Computed values

Task: estimate the HISS result for a neutral yttrium monovacancy (12-fold site) in AlGa2Y6 [P-62m] (27-site supercell).
Answer: density of states within about 0.4 eV of the Fermi energy 0.894 states/eV per atom

Task: estimate the LDA result for Ga substituting for B in SrPt2B [P3212] (1 in 9).
Answer: density of states within about 0.4 eV of the Fermi energy 0.358 states/eV per atom

Q: What does SOGGA11 give for a gold dopant on a magnesium site (site 3 of 3) in Sn3Mg4Ba2Ge [C222] (1 out of 12)?
A: The density of states within about 0.4 eV of the Fermi energy is 0.335 states/eV per atom.

Q: What does BEEF-vdW give for a neutral ruthenium monovacancy (next to 8 Al, 1 Ni and 5 Ru) in Al2CuNiRu2 [P4mm] (24-site supercell)?
A: The density of states within about 0.4 eV of the Fermi energy is 0.855 states/eV per atom.